{"formula": "monoclinic ZrO2", "sg": "P21/c, no. 14", "case": "S incorporated on the O sublattice (S_O), q = +2, 3-coordinate O site, point group C1", "xc": "HSE06 at r²SCAN's lattice", "S–O bond length at the defect [Å]": 1.681}